Simulation summary

HgZnSSe(112̄0) (space group R3m, #160), t_film = 16.3 Å
functional: MACE-MPA-0 (machine-learned potential)
surface formation energy: 0.22 J m-2